First-principles data

crystal	space group	case	measured	theory	result
ZrIrBe	Pnma	-	-	DFT (r2SCAN)	total magnetic moment per atom 0.00 μ_B/atom
CaZrSe3	Pnma	-	-	DFT (r2SCAN)	mean atomic volume 25.3 Å³/atom
CsBa3SnCl3	Pm-3m	-	-	HSEsol	mass density 4.23 g cm⁻³; energy relative to competing phases 64 meV/atom
Rb5Nb4VO15	P1	-	-	r2SCAN+rVV10	total magnetic moment per atom 0.00 μ_B/atom
VOF2	Pna21	-	-	r2SCAN+U	total magnetic moment per atom 0.00 μ_B/atom
MoNTe	P4/nmm	-	-	r2SCAN+rVV10	mean atomic volume 17.8 Å³/atom
BeMnSiO4	I-4	-	-	r2SCAN+U	theoretical minimum direct band gap 4.48 eV
α-Fe2O3	-	-	density = 5.12 g/cm³ (given as specific gravity)	r2SCAN+U+rVV10	mass density 5.27 g cm⁻³; energy relative to competing phases -123 meV/atom
ScCo4Zn	F-43m	-	-	DFT (r2SCAN)	maximum local moment m_max 1.76 μ_B; saturation magnetization 0.89 T; magnitude of the spin polarisation of the Fermi-level density of states 55 %; energetic preference for ferromagnetism over the lowest-lying alternative ordering 95.7 meV per magnetic atom
CuHgSbTeSe2	Cmc21	-	-	r2SCAN+rVV10	mass density 6.90 g cm⁻³; cohesive energy 2.74 eV atom⁻¹
Na2Ni2TiO5	Cm	-	-	r2SCAN+U	mean atomic volume 10.2 Å³/atom
Sr2GaOsO6	R-3m	-	-	r2SCAN+rVV10	maximum local moment m_max 1.15 μ_B; saturation magnetization 0.00 T
KB2AsO6	P1	spin polarisation off	-	DFT (r2SCAN)	theoretical electronic band gap 4.69 eV
LuNi4Au	F-43m	-	-	DFT (r2SCAN)	maximum local moment m_max 0.39 μ_B; saturation magnetization 0.19 T; magnitude of the spin polarisation of the Fermi-level density of states 66 %; energetic preference for ferromagnetism over the lowest-lying alternative ordering 6 meV per magnetic atom
KPdF3	I4/mcm	-	KPdF3 (orthorhombic, GdFeO3 type, Pnma): density = 4.4 g/cm³ (calculated from X-ray cell)	hybrid DFT (HSE06)	theoretical minimum direct band gap 3.84 eV; mass density 4.33 g cm⁻³; energy relative to competing phases -2 meV/atom
La2NCl3	P42/mcm	-	-	r2SCAN+rVV10	enthalpy of formation -2.52 eV atom⁻¹